PBE0-D3(BJ)//ωB97X-D3(BJ) gives the gas-phase dissociative ionization e⁻ + NbF5(PMe3) → NbF4(PMe3) + F⁺ + 2 e⁻ (remark: not checked against measurements) a thermochemical reaction threshold ΔE(0 K) of 22.68 eV. PBEsol predicts that a single Cu adatom on hydroxylated monoclinic HfO2(-111), with 2.3 terminal OH and 2.3 bridging OH per nm² (unreacted with the surface) (remark: the same calculation in r2SCAN+rVV10 missed its lab check) has an energy gain on adsorption of an isolated atom, E(slab) + E(free atom) − E(adatom/slab) of 1.36 eV. HSE06+rVV10 on r²SCAN+rVV10 geometries gives one Cd atom on free-standing monolayer 1H-WSe2 with two neighbouring Se vacancies in the upper face (remark: not checked against measurements; assumes that the spin changes freely) an energy barrier for penetration through the sheet from above, measured from the landing site of 4.40 eV and a ΔE‡ for upward passage through the sheet, relative to the landing site on the lower face of 3.88 eV. PBEsol on r²SCAN geometries predicts that Au on Si's site in Pd2Si [P-62m] (the lowest of the inequivalent sites) (remark: not checked against measurements) has a dissolution energy of Au with elemental bulk Au and Si as reference states of 2.27 eV. LDA predicts that polar orthorhombic (Pca21) Hf0.5Zr0.5O2 with Sc on 6.25% of the cation sites and H on 3.12% of the anion sites (stress-free, one quasi-random Hf15Zr15Sc2O62H2 cell) (remark: not checked against measurements) has a polycrystalline bulk modulus in the Hill approximation of 227 GPa and a shear modulus G (VRH) of 111 GPa. BEEF-vdW on rescaled rev-vdW-DF2 geometries gives substitutional S on the Si site 4.5 Å below the Mo/Si-terminated (110) surface of tetragonal MoSi2 (remark: the same calculation in rev-vdW-DF2 missed its lab check on pure metals) an E_f(S_Si) referenced to H2S(g) − H2(g) and solid Si of 1.39 eV. HSE06 on r²SCAN geometries gives an O atom (bonded to 1 Ga and 2 Zn; 3.23 Å from the defect) at an O vacancy holding one H (charge +1; as H on metal; the missing O was bonded to 2 Ga and 1 Zn; nearest metals Ga at 1.8 Å, Ga at 2.7 Å, Zn at 3.0 Å, Zn at 3.5 Å and Ga at 3.6 Å) in amorphous gallium zinc oxide with an atomic Ga:Zn ratio of 1:1 (remark: such values missed their lab check; a learned potential made the glass) a ¹⁷O quadrupolar coupling constant C_Q of 5.19 MHz. HSE06 on r²SCAN+rVV10 geometries predicts that non-polar orthorhombic (Pbcn) Hf0.5Zr0.5O2 with Se on 6.25% of the anion sites (stress-free, one quasi-random Hf16Zr16O60Se4 cell) (remark: not checked against measurements) has a relative energy with respect to the ferroelectric Pca2_1 phase of -57.5 meV per formula unit. r²SCAN ΔSCF on HSE06 geometries predicts that a Si atom (bonded to 2 Si at 2.36 to 2.49 Å and 1 Ge at 2.40 Å; 2.0 Å from the defect's centre; 2.1 Å into the Si0.5Ge0.5 from the interface) at a Ge vacancy (charge 0; 3.5 Å into the Si0.5Ge0.5 from the interface) in a stack of coherently strained Si0.5Ge0.5 on (001) silicon (remark: atoms' shifts narrowly missed their lab check; one small model of the interface; the frozen core made Si's shifts 12% too large in test molecules) has a Si 2p binding energy shift with respect to the same atom without the defect of -0.05 eV. r²SCAN predicts that F on the O site in θ-aluminum oxide (on the O site with 3 Al neighbours at a mean 1.79 Å, net spin 0 μB at charge +1 and 1 μB at charge 0, in a metastable form at charge +1) (remark: one charge is never the lowest (negative U)) has an offset ΔQ of the potential energy curve minima for charge states +1 and 0 of 3.00 amu^½ Å and a maximum atomic displacement between charge states +1 and 0 of 0.44 angstrom. PBEsol gives a H interstitial in zinc-blende aluminium phosphide [#216] (charge -1) a H-Al bond length (2 nearest Al atoms) of 2.01 angstrom, a distance from H to each of its 3rd to 4th closest Al neighbors of 2.34 angstrom, a dNN(H–P) of 2.75 angstrom, an interatomic distance r between H and its 2nd–5th closest P atoms of 2.81 angstrom and a d(H–P) for the 6th nearest P atom of 2.88 angstrom. rev-vdW-DF2 predicts that Si3H8* → SiH3SiH2* + SiH3* over NiSi(111) terminated by Ni and Si, Cl precoverage 6.9 nm⁻² (1.16 nm² cell) (remark: not checked against measurements; an adsorbed state may be short-lived) has a ΔE_rxn (species adsorbed separately) of -0.71 eV. r²SCAN gives an In atom (bonded to 6 O at 2.09 to 2.35 Å) in amorphous indium gallium oxide with an atomic In:Ga ratio of 1:2 (defect-free, quenched sample 3) (remark: such values missed their lab check, which had only other elements; a learned potential made the glass) a ¹¹⁵In nuclear quadrupole coupling constant (C_Q) of -166 MHz and an EFG tensor asymmetry of 0.64. HSE06 gives a K interstitial in tetragonal PTO [#99] (remark: a lower state may be missing; this method missed its lab check on levels) a zero-phonon line for hole capture in charge state 0 of 2.75 eV, a lattice relaxation energy for hole capture by the 0 charge state of 0.76 eV, an average phonon energy for hole capture in charge state 0 of 78 meV, a S (Huang–Rhys, lower bound) for h⁺ capture at q = 0 of 9.7, a classical hole capture barrier (q = 0) of 1.32 eV and an emission peak energy for radiative hole capture in charge state 0 of 1.99 eV. r²SCAN+rVV10 predicts that a free-standing (001) slab of monoclinic (P21/c) Hf0.5Zr0.5O2 with 6 cation layers (Hf and Zr in alternate planes, 2×1 cell, bare, doped with 1 Sr for Hf and 1 O vacancy per 53 Å² cell, dopants in the second cation layer at the face with the lower vacuum level before doping) (remark: this method missed its lab check; includes a lasting rearrangement of the host) has a segregation energy from the film center, negative if favorable of -0.650 eV per Sr. ωB97M-V//r²SCAN+rVV10 predicts that the ligand transfer F* + SiBr(CH3)3 → Br* + SiF(CH3)3, which hands Br to a top Ga atom (originally bonded to 3 F and 2 O) on fluorinated β-Ga2O3(010), with 11.6 F per nm² (1.37 nm² cell) (remark: r2SCAN+rVV10 missed its lab check on barriers; the surface is metastable, as it has a lower form) has an Ea from the adsorbed state of 0.50 eV, a transition-state energy vs. reactants at infinite separation of -0.55 eV and a reverse barrier from the adsorbed products of 0.94 eV. r²SCAN predicts that chromium disilicide [#180] (C40 structure, in tension along [2-1-10], other stresses relaxed) has a transverse strain along [0001] at 1% tensile strain of -0.2 %, a transverse strain along [0001] at 2.5% tensile strain of -0.6 %, a transverse strain along [0001] at 5% tensile strain of -1.1 %, a transverse strain along [0001] at 7.5% tensile strain of -1.6 %, a transverse strain along [0001] at 10% tensile strain of -2.2 % and a transverse strain along [0001] at 12.5% tensile strain of -2.7 %. r²SCAN-D4//ωB97X-D3(BJ) predicts that the gas-phase dissociative ionization e⁻ + SnH3(hmds) → SnH2(hmds) + H⁺ + 2 e⁻ (hmds: bis(trimethylsilyl)amido) (remark: not checked against measurements) has a thermochemical reaction threshold ΔE(0 K) of 16.58 eV. r²SCAN ΔSCF on r²SCAN+rVV10 geometries predicts that a surface Br atom (bonded to Mo of the adsorbate; 2.5 Å above the adsorbate-free surface's top heavy atom) beside reacted MoO2Cl2 (turned into BrCl2MoO2 (with Br from the slab, on Si)) on Br-terminated Si(100)-(2×1) (one Br per dimer atom) (coverage 0.85 per nm²) (remark: its lab check passed, but had no case like this; other products may be lower; less sure, as electrons probably drifted into a level that the hole pulls down) has a Br 3d5/2 core-level binding energy (CLBE, from the surface's pre-adsorption vacuum level, aligned to one measured peak) of 74.17 eV. r²SCAN predicts that Be on the Mo site in trimolybdenum silicide [#223] (rich limits set by the pure elements or spontaneous vacancies, ignoring other compounds) (remark: not checked against measurements) has a Be impurity formation energy in the Mo-rich limit, referenced to bulk Be of 1.51 eV and a Be impurity formation energy in the Si-rich limit, referenced to bulk Be of 1.06 eV. HSE06 predicts that Cr on the In site in bixbyite indium(III) oxide (charge +2, spin 1/2, on the In site with 6 O at a mean 2.19 Å, about C2 symmetry, nucleus: Cr with 6 O at 1.73 to 2.24 Å, part of the defect and with the most spin) (remark: transition-metal guests' couplings missed their lab check; the orbital term is left out, and may be large) has a ⁵³Cr principal hyperfine coupling constant (smallest in magnitude) of -4.80 MHz, an intermediate-magnitude principal HFCC Aii(⁵³Cr) of 10.5 MHz, a largest-magnitude principal value of the ⁵³Cr hyperfine tensor of 81.2 MHz and a core-polarization correction to the Fermi-contact hyperfine coupling of chromium-53 of 65.8 MHz. r²SCAN+rVV10 predicts that layered hexagonal (held flat) AlN with Zn on 12.5% of the cation sites and W on 4.17% of the cation sites (stress-free, one quasi-random Al40Zn6W2N48 cell) has an average effective coordination number of Al of 4.4, a mean interatomic distance from Al to its bonded neighbors of 1.940 angstrom, an average effective coordination number of Zn of 4.5, a mean interatomic distance from Zn to its bonded neighbors of 2.060 angstrom, an average effective coordination number of W of 4.4 and a mean interatomic distance from W to its bonded neighbors of 1.924 angstrom. binary-encounter-Bethe (BEB) theory on G0W0 levels//ωB97X-D3(BJ) predicts that gaseous SeH(hmds) (name: (bis(trimethylsilyl)amido)hydridoselenium) (remark: this method missed its lab check) has a total electron-impact ionization cross section at the peak of 33.4 Å². HSE06 gives Bi on the Y site in cubic yttria [#206] (charge -3, spin 1/2, on the Y site with 6 O at a mean 2.28 Å, about C1 symmetry) (remark: this charge is never the stable one) a N↑ − N↓ summed over all Bi atoms of 0.49 electrons, a N↑ − N↓ summed over all O atoms of 0.38 electrons and a N↑ − N↓ summed over all Y atoms of 0.13 electrons. PBEsol on HSE06 geometries gives Ag on the Al site in w-aluminum nitride (charge 0, spin 1, about C1 symmetry, nucleus: Al with 4 N at 1.88 to 1.90 Å, 4.59 Å from the atom with the most spin) (remark: the isotropic part lacks core polarization) an isotropic component of the aluminum-27 hyperfine interaction of -5.36 MHz and a b(²⁷Al) = (A∥ − A_iso)/2 of 0.41 MHz. RPBE//r²SCAN+rVV10 gives the removal of one surface atom as NH3(g) on rearranged NH2/NH-terminated amorphous Si3N4 after adsorption of 6.9 HF/nm² (1.16 nm² cell) (remark: not checked against measurements; a rebuilt layer, which a real surface needn't reach; an upper bound; one patch of a glass that a learned potential made; the starting surface has a lower form) an energy required for removal at the least strongly held site found, any ligands being taken from the surface of 0.19 eV. r²SCAN with a full core hole predicts that an O atom (neighbours Ga at 1.95 Å (which has 4 O), Zn at 1.95 Å (4 O), Zn at 1.96 Å (4 O), Zn at 2.02 Å (4 O)) in amorphous gallium zinc oxide with an atomic Ga:Zn ratio of 1:5 (defect-free, quenched sample 3, 1 eV broadening, energy scale calibrated to ZnO's measured peak) (remark: such values missed their lab check; a learned potential made the glass) has a X-ray absorption onset E_onset at the O K edge (0.25 Mb criterion) of 532.58 eV, an O K-edge XAS intensity-weighted average energy (IWAE, 528–548 eV) of 538.79 eV, an O K-edge NEXAFS peak position (1st of 3) of 534.9 eV, an absorption peak position E_peak at the O K edge (peak 2 of 3) of 537.1 eV and an O K-edge absorption peak energy (3rd of 3 peaks) of 543.1 eV. r²SCAN ΔSCF predicts that a defect pair of P on the Si site and a H interstitial in hafnium orthosilicate [#141] (charge -2, atom: O with 1 P at 1.60 Å and 2 Hf at 2.16 to 2.34 Å, 1.6 Å from the defect) (remark: such values missed their lab check) has an O 1s core-level binding energy shift from the defect-free crystal of -0.29 eV, an initial-state component of the oxygen 1s XPS chemical shift, referenced to the defect-free host of -0.08 eV and a final-state contribution to the O 1s core-level shift relative to the perfect crystal of -0.21 eV. r²SCAN on r²SCAN+rVV10 geometries predicts that the reaction Si-N + HBr → Si-Br + H-N of one molecule with one Si-N bond in amorphous SiOCN containing 11 atomic percent hydrogen (modeled as Si40O40N18C10H14) (at one 1.75 Å bond picked for a low transition state and for a low product, with the attacked Si bonded to 2 O and 2 N, and the leaving N to 3 Si at angles of 125° and 126° to the bond) (remark: not checked against measurements; the glass is a bond-switching model) has an initial-state energy (molecule next to the bond) referenced to the free gas and the bare glass of -0.28 eV. RPBE gives one adsorbed N atom on an W(211) substrate (remark: the same calculation in r2SCAN+rVV10 missed its lab check on barriers) an adatom migration barrier for hopping in the most favourable direction of 0.850 eV and a second-lowest directional hopping barrier for surface diffusion of 1.094 eV. HSE06 on r²SCAN geometries gives a Ga atom (bonded to 5 O; to 4 O without the defect; 2.76 Å from the defect) at interstitial H (charge -1; as H on metal; nearest metals In at 1.8 Å, Ga at 2.0 Å, Zn at 2.0 Å, Ga at 2.8 Å and Ga at 3.1 Å) in a-InGaZnO (In:Ga:Zn = 3:2:1) (remark: such values missed their lab check; a learned potential made the glass; usually not the lowest form at this charge; the sign means little, as η is near 1) a nuclear quadrupole coupling constant C_Q of ⁷¹Ga of -24.4 MHz. PBE0-D3(BJ)//ωB97X-D3(BJ) predicts that the gas-phase dissociative electron attachment e⁻ + MgCp(OtBu) → Mg(OtBu) + Cp⁻ (remark: not checked against measurements) has a thermochemical reaction threshold ΔE(0 K) of 1.67 eV.